Formula; Space group; Case; Functional; Remark; Largest local spin magnetic moment μ_spin [μB]
ringwoodite (Mg2SiO4); -; lutetium on the magnesium site (LuMg), substitution level 1/8; DFT-r2SCAN; doubtful: differences from other cells or methods may come from unequal k-meshes, smearings or other settings; 0.142
Rb2FeI4; P21; -; AK13; -; 3.532
MnSn4Te5(110) surface; #79; 6.9 Å slab; DFT-PBEsol; not the ground state; 4.244
FeGe11N12O6; #1; -; DFT-r2SCAN; -; 3.074
Ba2CrNbO6; Fm-3m; -; WC; not the ground state; 2.474
MnAgAl2(110) surface; #123; 5.9 Å slab; DFT-r2SCAN; -; 3.736
MgFePO5; #1; -; DFT-r2SCAN; -; 3.886
MgVO3; #63; -; DFT (LDA); -; 0.962
SrCoSeO6(11-20) surface; #149; 7.3 Å slab; r2SCAN+rVV10; -; 1.963
Mg2CoWO6; #146; -; DFT-PBEsol; -; 2.448
H3OBr; #160; nitrogen on the oxygen site (NO), substitution level 1/9; rVV10; doubtful: differences from other cells or methods may come from unequal k-meshes, smearings or other settings; 0.204
Ca2CoTeO6; P21/c; (010) surface, 8.4 Å film; DFT-PBEsol; -; 2.583